Calculated properties

Task: estimate the RPBE result for the P impurity in a Σ3 [1-10](112) symmetric tilt boundary of FCC Cu (1.6 solute atoms per nm²) (remark: the same calculation in r2SCAN missed its lab check).
Answer: segregation energy at the most stable site, relative to the most stable site in bulk Cu (negative = bound) -0.30 eV